DFT results

transition-state theory on r²SCAN+rVV10 predicts that HfCl4 adsorbed on a full inhibitor layer of (dimethylamino)dimethyl(octyl)silane (bound by SiMe2(nOct)(NMe2) → SiC12H28N* + ½ H2; 1.9 per nm²), less one molecule per cell, on bare Ru(0001) (1.57 nm² cell) (remark: not checked against measurements; it binds more strongly between the inhibitors; the reference layer relaxed to a lower form; with estimated vibrations) has a Arrhenius activation energy of molecular desorption (250 °C) of 0.39 eV, a log10 of the prefactor of molecular desorption in s⁻¹ (250 °C) of 16.5, a log10 of the rate constant of molecular desorption in s⁻¹ (150 °C) of 11.8 and a log10 of the rate constant of molecular desorption in s⁻¹ (250 °C) of 12.8.

transition-state theory on optB88-vdW//r²SCAN+rVV10 gives (cyclopentadienyl)tris(dimethylamido)hafnium adsorbed on a full inhibitor layer of octylphosphonic acid (bound by OctPO3H2 + OH* → PC8H18O3* + H2O; 4.1 per nm²) on a-SiO$_{2}$ (4.1 OH/nm²) (1.45 nm² supercell, gas pressure 10 Pa) (remark: not checked against measurements; one patch of a glass that a learned potential made; the slab has a lower form; with estimated vibrations) a log10 of the equilibrium fractional coverage by the intact molecule, ignoring reactions (250 °C) of -6.8.

r²SCAN+rVV10 predicts that the reaction HfCl4 → HfCl3* + Cl* at a full inhibitor layer of butyltrihydroxysilane (bound by Si(nBu)(OH)3 + OH* → SiC4H11O3* + H2O; 4.2 per nm²), less one molecule per cell, on amorphous HfO2 with 6.7 OH per nm² (1.19 nm² cell) (remark: not checked against measurements; one patch of a glass that a learned potential made; other bonds change too; the inhibitors move aside, over an unknown barrier; the reference layer relaxed to a lower form) has a reaction energy (from the separated reactants to the adsorbed products) of -1.64 eV.

transition-state theory on rev-vdW-DF2//r²SCAN+rVV10 predicts that the reaction C2H5O* → C2H4O + H* at a full inhibitor layer of ethanol (bound by EtOH → C2H5O* + ½ H2; 5.9 per nm²) on bare molybdenum(110) (simulation cell cross-section 1.54 nm²) (remark: r2SCAN+rVV10 missed its lab check on layers' densities and losses; the initial surface has a lower form; the loss may only thin the layer; with estimated vibrations) has a log10 of the net rate per site in s⁻¹, ignoring competing reactions (150 °C) of -0.8, a log10 of the net rate per site in s⁻¹, ignoring competing reactions (250 °C) of 2.6, a log10 of the net rate per site in s⁻¹, ignoring competing reactions (350 °C) of 4.9 and a log10 of the net rate per site in s⁻¹, ignoring competing reactions (450 °C) of 6.5.

r²SCAN+rVV10 gives the reaction [C6H6N]* + Mo(CO)6 → [C6H6N]Mo(CO)5* + CO at a full inhibitor layer of aniline (bound by aniline → C6H6N* + ½ H2; 4.5 per nm²), less one molecule per cell, on clean TiN(100) surface (simulation cell cross-section 1.78 nm²) a Bader charge of the reacting N atom at the transition state of -1.26 e, a Bader charge of the reacting Mo atom at the transition state of 1.48 e and a Bader charge of the reacting C atom at the transition state of 1.10 e.

r²SCAN+rVV10 predicts that the reaction [C5H15NSi]* + HfCl4 → [C5H15NSi]·HfCl4 at a full inhibitor layer of (dimethylamino)trimethylsilane (bound by SiMe3(NMe2) → SiMe3(NMe2)*; 0.9 per nm²) on amorphous Al$_{2}$O$_{3}$ slab terminated by 7.2 F per nm² (simulation cell cross-section 1.11 nm²) (remark: one patch of a glass that a learned potential made; the slab has a lower form) has a Bader charge of the reacting Al atom at the transition state of 2.60 e, a Bader charge of the reacting N atom at the transition state of -1.54 e and a Bader charge of the reacting Hf atom at the transition state of 2.40 e.

transition-state theory on optB88-vdW//r²SCAN+rVV10 gives the reaction [C4H10O3Si]* + Ru(tmm)(CO)3 → [C4H10O3Si]Ru(tmm)(CO)2* + CO (Ru(tmm)(CO)3 = tricarbonyl(trimethylenemethane)ruthenium) at a full inhibitor layer of butyltrihydroxysilane (bound by Si(nBu)(OH)3 → SiC4H11O3* + ½ H2; 5.4 per nm²), less one molecule per cell, on bare copper(111) (1.48 nm² supercell, gas pressure 10 Pa) (remark: not checked against measurements; a lower path may exist; from a constrained structure, not a true saddle; the reference layer relaxed to a lower form; with estimated vibrations) a log10 of the rate constant of the reaction from the adsorbed state in s⁻¹ (250 °C) of -23.5.

r²SCAN+rVV10 predicts that an inhibitor layer of butanethiol (bound by BuSH → C4H9S* + ½ H2) on bare tungsten(110) (simulation cell cross-section 1.48 nm²) (remark: this method missed its lab check on layers' densities and losses) has a reaction energy per added molecule (from 0 to 0.7 per nm²) of -2.81 eV.

transition-state theory on ωB97M-V//r²SCAN+rVV10 predicts that the reaction N-H* + Ru(EtCp)2 → N-Ru(EtCp)* + EtCpH (Ru(EtCp)2 = bis(ethylcyclopentadienyl)ruthenium) at a full inhibitor layer of phenol (bound by phenol → C6H5O* + H*; 1.7 per nm²) on amorphous Si$_{3}$N$_{4}$ with 4.3×10¹⁴ cm⁻² NH$_{2}$ and 4.3×10¹⁴ cm⁻² NH (1.16 nm² supercell, gas pressure 10 Pa) (remark: not checked against measurements; its edge-sharing tetrahedra may be unusually reactive; one patch of a glass that a learned potential made; the slab has a lower form; with estimated vibrations) has a log10 of the net rate per site in s⁻¹, ignoring competing reactions (150 °C) of -25.6, a log10 of the net rate per site in s⁻¹, ignoring competing reactions (250 °C) of -21.0 and a log10 of the net rate per site in s⁻¹, ignoring competing reactions (350 °C) of -17.8.

HSE06-D3(BJ)//r²SCAN+rVV10 gives the reaction Mo(C6H6)2 → C12H11Mo* + H* (by C-H scission) on wurtzite-structure (B4) CoO(0001) with 5.7 bridging OH per nm², standing in for the native oxide of cobalt (simulation cell cross-section 1.40 nm²) (remark: r2SCAN+rVV10 missed its lab check on barriers; a lower path may exist; a structure isn't fully relaxed) a transition-state energy (relative to the separated reactants) of 1.48 eV.